NpIr2Si2 in P4/nmm, neutral Ir_Np defect, 40-atom host supercell | DFT-r2SCAN (remark: not the ground state) | density of states within about 0.4 eV of the Fermi energy: 0.714 states/eV per atom | spin polarization near the Fermi level: 42.13 % | total magnetic moment per cell: 26.25 μB | largest local spin magnetic moment μ_spin: 3.651 μB
Sr3FeCu2O9 in P-3, neutral Sr vacancy (site 1 of 2), 45-atom cell | PBEsol+DMFT | maximum dynamically screened moment of a d shell in the paramagnetic state: 2.961 μB | max. instantaneous d moment: 3.219 μB
PuAl3 in Pm-3m, neutral Pu vacancy, 32-atom cell, Pu-rich | DFT-r2SCAN (remark: not the ground state; doubtful: it includes the strain energy of another functional's geometry) | formation enthalpy: 2.75 eV
Ge4C in C2/m, (110) face, 3.6 Å thick film | PET-OMat-S (machine-learned potential) | surface energy γ: 0.60 J/m2
PbCd5S2Se4 in Cm, neutral Pb_i defect, 36-atom simulation cell, with respect to the elemental phases | DFT (LDA) (remark: doubtful: it includes the strain energy of another functional's geometry) | formation enthalpy: 1.32 eV
Ba2SnTeS6 in Pmn21 | DFT-r2SCAN (remark: doubtful: it includes the strain energy of another functional's geometry) | mixing energy relative to BaTeS3 and BaSnS3 in the Pnma structure: 48.03 meV atom⁻¹
ZrPd2Sb in P63/mmc, neutral v_Zr defect, 32-atom host supercell | r2SCAN-L | density of states within about 0.4 eV of the Fermi energy: 0.585 states/eV per atom
Ba5CaMg4 in P4/mmm, (101) face, 12.7 Å thick film | DFT-HSE06 (remark: doubtful: it includes the strain energy of another functional's geometry) | surface energy γ: 0.46 J/m2
Ta5W2 in R-3m, neutral W_Ta defect (next to 7 Ta and 1 W), 28-atom host supercell | DFT-r2SCAN | average displacement of first-nearest-neighbor atoms away from the defect site: -0.033 angstrom | maximum host-atom displacement: 0.051 angstrom
TaNiRh in C2 | DFT-PBEsol | volumetric mass density: 13.65 g cm⁻³ | ⟨dNN⟩: 2.606 angstrom | average distance d_avg from Rh to the 12 nearest atoms: 2.743 angstrom | average distance d_avg from Ni to the 12 nearest atoms: 2.732 angstrom
LiInSe2 in R-3m, (10-10) face, 9.0 Å thick film | DFT-HSE06 (remark: doubtful) | vacuum work function: 5.59 eV
Nb5Si3 in Fmmm | DFT-HSE06 | density of states within about 0.4 eV of the Fermi energy: 0.326 states/eV per atom
TiNbFe4 in P-3m1 | DFT-r2SCAN (remark: doubtful) | density of states within about 0.4 eV of the Fermi energy: 0.896 states/eV per atom | spin polarization near the Fermi level: -1.51 % | largest local spin magnetic moment μ_spin: 2.330 μB
Pt2NiCu3 in I41/amd, (001) face, 5.5 Å thick film | DFT-HSE06 (remark: doubtful) | net magnetization: 0.36 μ_B/atom
AlN in P42/mnm, (110) face, 16.8 Å thick film | DFT-r2SCAN | surface energy γ: 2.60 J/m2
Tl2PdBr4 in P4/mmm, neutral v_Br defect, 28-atom host supercell | DFT-r2SCAN | average displacement of first-nearest-neighbor atoms away from the defect site: 0.202 angstrom | maximum host-atom displacement: 0.306 angstrom
NaMoIn2F6 in P4/mmm | DFT (LDA) | largest local spin magnetic moment μ_spin: 2.340 μB
Ta2Sn3SSe9 in P3m1, neutral Se vacancy (site 2 of 9), 45-atom cell | HSE06+D3(BJ) | density of states within about 0.4 eV of the Fermi energy: 0.201 states/eV per atom
ScAu2Si in Cmcm | DFT-r2SCAN | cell volume per atom: 17.5 Å³ per atom
YAlO3 in Imma | MACE-MPA-0 (machine-learned potential) | θD^el: 603.7 K
NbIr in Pnma | DFT-r2SCAN | formation enthalpy: -0.59 eV per atom
WCr2 in P63/mmc, (10-10) face, 4.1 Å thick film | HISS | density of states within about 0.2 eV of the Fermi energy: 0.312 states/eV per atom
Ta3Nb5N12 in Pm | HISS (remark: doubtful: the cells may differ in a second way, such as a distortion that only some of them made, so their differences needn't come from the stated change) | density of states within about 0.4 eV of the Fermi energy: 0.128 states/eV per atom
Zn6Se5Te in P31m, (10-10) face, 18.1 Å thick film | DFT-HSE06 | computed energy gap: 2.58 eV
Ag2TeS2Se in Cmc21, (010) face, 8.4 Å thick film | DFT-HSE06 | ⟨dNN⟩: 2.438 angstrom | geometric slab thickness excluding atomic radii: 6.574 angstrom | min. internuclear distance: 2.355 angstrom
Se in P212121, neutral v_Se defect (site 4 of 4), 32-atom simulation cell, with respect to the elemental phases | rVV10 | formation enthalpy: 0.21 eV
Mg6In2N in Fm-3m, (111) surface, 15.3 Å film | DFT-HSE06 (remark: doubtful: it includes the strain energy of another functional's geometry) | surface energy γ: 0.59 J/m2
Pt2Ag3 in I4/mmm | DFT-r2SCAN | cell volume per atom: 16.3 Å³ per atom
hcp Ag | rSCAN | density of states within about 0.4 eV of the Fermi energy: 0.265 states/eV per atom
RbAg3Te2 in C2/m, (110) face, 8.7 Å thick film | DFT-r2SCAN | surface energy γ: 0.27 J/m2
AgIBr2 in C2/m, (100) face, 14.7 Å thick film | PBEsol+D3(BJ) (remark: doubtful: it includes the strain energy of another functional's geometry) | surface energy γ: 0.27 J/m2
CsGaSe2 in C2/c | DFT-HSE06 | computed energy gap: 3.47 eV